We ran PBEsol on Y$_{2}$ScIn$_{2}$ (space group Immm) (remark: without LO-TO splitting) and found that its highest Γ-point phonon frequency is 220 1/cm. When rhombohedral Se (space group R-3) (at 4 GPa) is calculated with rVV10 (remark: without LO-TO splitting), the highest Γ-point phonon frequency is 196 1/cm. In the lab, Se (trigonal, P3121) at ambient pressure shows a highest zone-centre phonon of 237 cm⁻¹ (A1 mode, Raman scattering).